{"compound": "ordered Sn₀.₅Si₀.₅O₂", "space_group": "Cc, no. 9", "method": "DFT-PBE", "mean Sn–neighbor distance (4 nearest neighbors) [Å]": 1.966}
{"compound": "ordered Sn₀.₂Si₀.₃Ge₀.₅", "space_group": "Cm, no. 8", "method": "DFT-PBE", "mean Sn–neighbor distance (4 nearest neighbors) [Å]": 2.645}
{"compound": "ordered Sn₀.₂₅Ge₀.₇₅", "space_group": "Cc, no. 9", "method": "DFT (r2SCAN)", "mean Sn–neighbor distance (4 nearest neighbors) [Å]": 2.685, "mean Ge–neighbor distance (4 nearest neighbors) [Å]": 2.557}
{"compound": "SnGe₂Si₃N₈", "space_group": "Pm, no. 6", "method": "DFT (r2SCAN)", "mean Sn–neighbor distance (4 nearest neighbors) [Å]": 1.971, "mean Ge–neighbor distance (4 nearest neighbors) [Å]": 1.839}
{"compound": "Ge3Sn3N8", "space_group": "C2", "method": "DFT-PBE", "mean Sn–neighbor distance (4 nearest neighbors) [Å]": 2.058}
{"compound": "HfZrSn₂O₈", "space_group": "P222, no. 16", "method": "DFT-PBE", "mean Sn–neighbor distance (4 nearest neighbors) [Å]": 2.021}